First-principles data

Crystal	Case	Method	Remark	q_Bader(attacked Zr) [e]	Bader charge of the leaving oxygen [e]	Bader charge on the N atom of the molecule [e]	Bader charge of the transferred hydrogen [e]
ZrO2 with an amorphous structure	reaction Zr-O + NH3 → Zr-NH2 + H-O of one molecule with one Zr-O bond, at one 2.18 Å bond picked for a low product, with the attacked Zr bonded to 6 O, and the leaving O to 4 Zr at angles of 100°, 103° and 106° to the bond, in the product	r2SCAN+rVV10	a learned potential made the glass; other bonds change too; the attacked bond doesn't fully break	2.65	-1.38	-1.44	0.66